MS1 run on AlGa4Mn (I4/mcm), neutral O in an interstitial position, 24 atoms per supercell, pure elements as reference (remark: doubtful: it includes the strain energy of another functional's geometry) finished: defect formation enthalpy ΔHf = -1.6 eV
DFT (PBEsol) run on CaZn11 (I41/amd), Al on the Zn site (site 3 of 3), 1 out of 22 finished: DOS near EF (about ±0.4 eV) = 0.209 states/eV per atom
LAK run on NiRe2O8 (P-3m1) finished: net magnetic moment μ = 0.2 μ_B/atom
r2SCAN meta-GGA run on MnNi4Si4Ge2 (C2) finished: mean bond length at the Ge site for 4-fold coordination = 2.412 Å, mean bond length at the Si site for 4-fold coordination = 2.295 Å